Computed values

GeSiO4 (C2), C2 order with 38% unlike pairs by MACE-MPA-0 (machine-learned potential) => energy measured from that of the C2 ordering with an unlike-pair fraction of 75% -9.504 meV/atom